VW₂GeSi₅ [I4mm, No. 107], Si_Ge (q = 0), 36-atom supercell by OFR2 -> density of states within about 0.4 eV of the Fermi energy 0.259 states/eV per atom
InSbSeTe₂, two-dimensional crystal by hybrid DFT (HSE06) -> calculated maximum gap around the Fermi energy 1.050 eV, calculated HOMO-LUMO energy gap ΔEHL 1.050 eV
AgGaTe₂(112̄0) slab [R3m, No. 160], 11.1 Å thick film by HISS+SOC -> calculated band gap 1.00 eV [experimental value: bulk AgGaTe2 (chalcopyrite, I-42d): band gap 1.35 eV]
In3GaAl4N8 [Pm], neutral Al vacancy (site 3 of 4), 32-atom cell by DFT-PBEsol (remark: doubtful: the moment doesn't fit the electron count, so bands are partly filled on this k-mesh) -> total spin magnetic moment of the cell 2.333 Bohr magnetons, largest local spin magnetic moment μ_spin 0.452 Bohr magnetons
HfPtGe [P6̄2m, No. 189] by DFT-PBEsol -> cell volume per atom 16.6 Å³ per atom
geikielite (MgTiO₃), C_O, 1/24 substitution by hybrid DFT (HSE06) -> calculated maximum gap around the Fermi energy 2.171 eV, calculated HOMO-LUMO energy gap ΔEHL 2.171 eV, total spin magnetic moment of the cell 2 Bohr magnetons, largest local spin magnetic moment μ_spin 1.071 Bohr magnetons [experimental value: undoped MgTiO3 (R-3): band gap 3.7 eV (298 K)]
ZnGa₂Se₄ [P4̄2m, No. 111], Cd_Zn, 25% Cd-doped by r2SCAN+D3(BJ)-ATM -> calculated maximum gap around the Fermi energy 1.675 eV, calculated HOMO-LUMO energy gap ΔEHL 1.675 eV [experimental value: undoped ZnGa2Se4 (phase not stated): band gap 2.2 eV (298 K, approximate; structure uncertain)]
CdHg₂Te₃ [Pmm2, No. 25], Hgᵢ (q = 0), 24-atom supercell by CAM-B3LYP -> calculated maximum gap around the Fermi energy 2.713 eV, calculated HOMO-LUMO energy gap ΔEHL 2.713 eV
YTiNbIr₂ [I4̄m2, No. 119], Ni_Ir, 1/10 substitution by BEEF-vdW (remark: doubtful: it includes the strain energy of another functional's geometry) -> ΔE_sub 1.27 eV
NbRuP [Pnma] by WC -> density of states within about 0.4 eV of the Fermi energy 0.435 states/eV per atom
baddeleyite-type TaNO, Au_Ta, 1/8 substitution by DSH -> calculated maximum gap around the Fermi energy 1.856 eV, calculated HOMO-LUMO energy gap ΔEHL 1.856 eV [experimental value: undoped TaNO (P21/c): band gap 2.4 eV (powder, metal-loaded photocatalyst)]
Sc₂Co₃Al [P6₃/mmc, No. 194] by PBEsol+DMFT -> maximum long-time d-shell magnetic moment in the paramagnetic phase 0.255 Bohr magnetons, largest equal-time local magnetic moment of any d shell 1.433 Bohr magnetons, quasiparticle mass enhancement factor m*/mb 1.426
VAl₂ [Fddd, No. 70], Ge_Al (next to 8 Al and 4 V), 1/32 substitution by SevenNet-l3i5 (machine-learned potential) -> ΔE_sub 0.12 eV
Cu₂HgGeS₃Se [Cm, No. 8], As_Se, 1/4 substitution by hybrid DFT (HSE06) (remark: doubtful: it includes the strain energy of another functional's geometry) -> ΔE_sub 1.50 eV
Ga₄Al₄N₇P [Cm, No. 8], Vac_N (q = 0) (site 7 of 7), relative to the pure elements, supercell of 32 atoms by DFT (r2SCAN) -> energy of formation 5.50 eV
In3Ga5Al2P6As4 [C2] by DFT (r2SCAN) -> cell volume per atom 22.8 Å³ per atom
MnAu₂Ag [I4̄m2, No. 119], Ni_Ag, 1/9 substitution by DFT-PBEsol -> ΔE_sub -0.02 eV
Al₃B₅N₅P₃ [Cm, No. 8], two-dimensional crystal, 1L by r2SCAN+D3(BJ)-ATM -> conduction-band effective mass 0.62 mₑ
InSb₂Se(010) slab [P1̄, No. 2], 14.0 Å thick film by BLYP -> electron affinity χ 3.60 eV
K₃NaNb₄O₁₂ [Im3̄m, No. 229] by DFT (r2SCAN) (remark: doubtful) -> hole effective mass (harmonic mean over directions) 1.499 mₑ
Hf₂IrSi₂ [Immm, No. 71] by DFT (LDA) (remark: doubtful: it includes the strain energy of another functional's geometry) -> formation energy per atom -1.00 eV per atom
CoAuCu4Sn6 [C2/m], (100) surface, 6.2 Å film by SG4 -> density of states within about 0.2 eV of the Fermi energy 0.573 states/eV per atom
ScAgCuAl [F4̄3m, No. 216], Ag_Al (q = 0), relative to the pure elements, supercell of 32 atoms by hybrid DFT (HSE06) (remark: doubtful: it includes the strain energy of another functional's geometry) -> energy of formation 1.11 eV
TaMoReS₆ [Cm, No. 8] by BEEF-vdW -> calculated Eg^dir 1.169 eV
NbMoN₂ [P6̄m2, No. 187], Vac_Nb (q = 0), 36-atom supercell by r2SCAN+SOC -> density of states within about 0.4 eV of the Fermi energy 0.342 states/eV per atom
Li₂ZnSi [F4̄3m, No. 216] by SevenNet-l3i5 (machine-learned potential) -> Hill-averaged shear modulus GH 21.75 GPa, Young's modulus (Voigt–Reuss–Hill average) 57.74 GPa, c11 68.87 GPa, c12 49.28 GPa, c44 36.79 GPa, ν (Hill average) 0.328
TaRh₂Al(100) slab [I4/mmm, No. 139], 4.0 Å thick film by PBEsol+DMFT -> maximum long-time d-shell magnetic moment in the paramagnetic phase 0.065 Bohr magnetons, largest equal-time local magnetic moment of any d shell 1.210 Bohr magnetons, quasiparticle mass enhancement factor m*/mb 1.043
Zr₆Ni₂LiCu₃Al₆ [P6̄, No. 174] by MACE-MPA-0 (machine-learned potential) -> K0 113 GPa
TiZn [P4/mmm, No. 123] by r2SCAN+rVV10 -> formation energy per atom -0.23 eV per atom
2H-AgNiO₂ [P6₃/mmc, No. 194], Co_Ag, 1/8 substitution by DFT-PBEsol (remark: doubtful) -> ΔE_sub -0.13 eV
NiO₂ [P6₃mc, No. 186], two-dimensional crystal, N = 2 layers by optPBE-vdW -> calculated band gap 1.03 eV
LiBi₃O₄At₂ [C2, No. 5], Cl_O, 1/12 substitution by DFT (r2SCAN) -> calculated maximum gap around the Fermi energy 1.068 eV, calculated HOMO-LUMO energy gap ΔEHL 0.000 eV